Computed values

When tetragonal NaIn2Cl3 in I4/mmm, No. 139 is calculated with hybrid DFT (HSE06), the calculated VBM–CBM gap is 2.8 eV.
When Na2OsCl6 in P21/c is calculated with DFT (r2SCAN), the ρ is 3.49 g/cm^3, the E_hull (compound itself excluded from the hull) is -18 meV/atom and the cohesion energy is 3.30 eV per atom.